Task: estimate the r2SCAN+rVV10 result for a Mo atom (in F5Mo; bonded to 5 F, and to O of the surface) of reacted MoF6 (split into F5MoO (with O from the slab, on In) and F (on In)) on bixbyite In2O3(111) fluorinated to 3.4 bridge-bonded F atoms nm⁻² (coverage 0.56 × 10¹⁴ cm⁻²) (remark: other products may be lower).
Answer: min. Mo-F bond distance 1.83 Å, maximum Mo–F bond length 2.08 Å, d(Mo–O_surf) 1.66 Å and height along the surface normal, measured from the adsorbate-free slab's topmost heavy atom 2.2 Å